Simulation summary

Compound & Symmetry & Case & Method & Remark & Defect formation energy [eV] \\
\hline
ordered Ge0.875Si0.125 & Amm2, #38 & neutral silicon vacancy, Si-rich case, periodic cell with 32 atoms & PBE & doubtful & 2.20 \\
Heusler MnCo2Ge & - & neutral cobalt vacancy, pure-element reservoirs, 32-atom supercell & PET-OMat-S (machine-learned potential) & - & 0.80 \\
Lu2IrAgBi2 & R3m, #160 & neutral antisite lutetium on the iridium sublattice, pure-element reservoirs, 24-atom supercell & PBE & - & 4.03 \\
InGaAl4N6 & P3m1, #156 & neutral nitrogen vacancy (site 2 of 6), pure-element reservoirs, 36-atom supercell & PBEsol & - & 5.72 \\
ordered Sn0.25Ge0.125Si0.625 & Cm, #8 & neutral silicon vacancy (site 3 of 3), pure-element reservoirs, 32-atom supercell & PET-OMat-S (machine-learned potential) & - & 1.65 \\
Co2Zn11 & I-43m, #217 & neutral cobalt vacancy, Zn-rich case, periodic cell with 26 atoms & MACE-MPA-0 (machine-learned potential) & - & 0.36 \\
Hf3ZrSe5Te3 & Pm & neutral Te vacancy (site 2 of 3), 24-atom cell, from the pure elements & MACE-MPA-0+D3(BJ) (machine-learned potential) & - & 2.61 \\
Nb2CN & Pmm2 & neutral C-on-N antisite, 32-atom cell, from the pure elements & PBEsol & - & 2.37 \\
ordered Hf0.25Zr0.75O2 & Pmm2, #25 & neutral oxygen vacancy (site 6 of 6), pure-element reservoirs, 24-atom supercell & LDA & - & 6.65 \\
beta-Ag2Te & - & neutral silver vacancy (10-fold site), Ag-rich case, periodic cell with 24 atoms & PBEsol & - & 0.30 \\
Ag6InSn & P4/mmm, #123 & neutral silver vacancy (next to 8 Ag and 4 In), pure-element reservoirs, 32-atom supercell & PBE & doubtful & 0.64 \\
Mg3H4O5 & P-3m1, #164 & neutral hydrogen vacancy (site 1 of 2), pure-element reservoirs, 48-atom supercell & PBEsol+D3 & doubtful: it includes the strain energy of another functional's geometry & 3.13 \\
Si3CGe2 & I-4m2, #119 & neutral antisite carbon on the germanium sublattice, pure-element reservoirs, 30-atom supercell & revPBE & doubtful: it includes the strain energy of another functional's geometry & -0.78 \\
ordered W0.75Mo0.25Se2 & Imm2, #44 & neutral selenium vacancy (site 4 of 4), pure-element reservoirs, 24-atom supercell & r2SCAN & doubtful: it includes the strain energy of another functional's geometry & 3.27 \\
LiAl & R-3m, #166 & neutral aluminum vacancy, in-plane strain: +2% biaxial, plane: (111), cell size: 32 atoms, μ_Li at the Li-rich limit & SevenNet-l3i5 (machine-learned potential) & - & 0.40 \\
Cd2SnSe3 & P-3m1 & neutral Sn interstitial, 24-atom cell, from the pure elements & LDA & doubtful: it includes the strain energy of another functional's geometry & 1.35 \\
Na6AsPS8 & P-4, #81 & neutral antisite arsenic on the sulfur sublattice (next to 1 P), pure-element reservoirs, 32-atom supercell & r2SCAN & - & 2.46 \\
WMoS3Se & P3m1, #156 & neutral antisite sulfur on the selenium sublattice, pure-element reservoirs, 24-atom supercell & PET-OMAD-S (machine-learned potential) & doubtful: it includes the strain energy of another functional's geometry & -0.42 \\
θ-Al2O3 & C2/m, #12 & neutral oxygen vacancy (site 3 of 3), O-rich case, periodic cell with 30 atoms & PBE & doubtful: it includes the strain energy of another functional's geometry & 6.59 \\
HfZrSn2S4Se4 & P3m1, #156 & neutral selenium vacancy (site 3 of 4), pure-element reservoirs, 36-atom supercell & MACE-MPA-0 (machine-learned potential) & doubtful: it includes the strain energy of another functional's geometry & 0.84 \\
Y2AlSi2 & C2/m, #12 & neutral silicon vacancy, pure-element reservoirs, 35-atom supercell & MACE-MPA-0 (machine-learned potential) & - & 1.78 \\
hexagonal Y2O3 & P-3m1, #164 & neutral oxygen vacancy (6-fold site), Y-rich case, periodic cell with 30 atoms & PBE & doubtful: it includes the strain energy of another functional's geometry & 0.36 \\
ordered Ge1.5Si1.5N4 & P-6, #174 & neutral germanium vacancy, pure-element reservoirs, 42-atom supercell & MACE-MPA-0+D3(BJ) (machine-learned potential) & - & 9.25 \\
Cd3SeTe2 & C2 & neutral Te-on-Cd antisite (next to 2 Se and 2 Te), 24-atom cell, from the pure elements & optB88-vdW & doubtful: it includes the strain energy of another functional's geometry & 1.92 \\